Calculated properties

Calculations on the gas-phase dissociative electron attachment e⁻ + YCl2(SMe) → YCl(SMe) + Cl⁻ with r²SCAN-D4//ωB97X-D3(BJ) (remark: not checked against measurements) yield a thermodynamic threshold (T = 0 K) of 1.82 eV.

With B2GP-PLYP-D3(BJ)//ωB97X-D3(BJ), we obtain for the gas-phase ion-pair formation e⁻ + Co(MeCp)H → Co(MeCp)⁺ + H⁻ + e⁻ (remark: not checked against measurements) a thermodynamic threshold (T = 0 K) of 9.03 eV.

With B2GP-PLYP-D3(BJ)//ωB97X-D3(BJ), we obtain for dissociative ionization of gas-phase GaCl3(NH3) by electron impact to give GaCl2(NH3)⁺ + Cl + 2e⁻ (remark: not checked against measurements) a thermodynamic threshold (T = 0 K) of 11.10 eV.

With ωB97M-V//ωB97X-D3(BJ), we obtain for the gas-phase dissociative ionization e⁻ + BH3(SMe2) → BH3⁺ + Me2S + 2 e⁻ (remark: not checked against measurements) a thermodynamic threshold (T = 0 K) of 12.92 eV.

With r²SCAN-D4//ωB97X-D3(BJ), we obtain for the gas-phase dissociative electron attachment e⁻ + GeCl2I2 → GeClI2 + Cl⁻ (remark: not checked against measurements) a thermodynamic threshold (T = 0 K) of -0.10 eV.

Calculations on dissociative electron attachment to gas-phase CHFCl2 yielding CHFCl⁻ + Cl with r²SCAN-D4//ωB97X-D3(BJ) (remark: not checked against measurements) yield a thermodynamic threshold (T = 0 K) of 2.35 eV.

Calculations on dissociative ionization of gas-phase WHF4 by electron impact to give WHF3⁺ + F + 2e⁻ with B2GP-PLYP-D3(BJ)//ωB97X-D3(BJ) (remark: not checked against measurements) yield a thermodynamic threshold (T = 0 K) of 13.51 eV.

Calculations on the gas-phase dissociative ionization e⁻ + Ir(MeCp) → Ir⁺ + MeCp + 2 e⁻ with CCSD(T)//ωB97X-D3(BJ) (remark: not checked against measurements; a large triples correction; includes a large, rough spin-orbit shift; a ground state's spin is unsure) yield a thermodynamic threshold (T = 0 K) of 11.68 eV.

Calculations on the gas-phase ion-pair formation e⁻ + NiCl2(NHMe2) → NiCl(NHMe2)⁺ + Cl⁻ + e⁻ with B2GP-PLYP-D3(BJ)//ωB97X-D3(BJ) (remark: not checked against measurements) yield a thermodynamic threshold (T = 0 K) of 7.38 eV.

Calculations on the appearance of Br⁺ from gaseous CoClBr2 under electron impact (co-products: CoClBr + 2 e⁻) with B2GP-PLYP-D3(BJ)//ωB97X-D3(BJ) (remark: not checked against measurements) yield a thermodynamic threshold (T = 0 K) of 12.90 eV.

Calculations on the appearance of F⁺ from gaseous ReO3F under electron impact (co-products: ReO3 + 2 e⁻) with r²SCAN-D4//ωB97X-D3(BJ) (remark: not checked against measurements) yield a thermodynamic threshold (T = 0 K) of 23.17 eV.

Calculations on H⁻ production by DEA to gas-phase TiH2F2 with TiHF2 as the neutral fragment with CCSD(T)//ωB97X-D3(BJ) (remark: not checked against measurements) yield a thermodynamic threshold (T = 0 K) of 1.72 eV.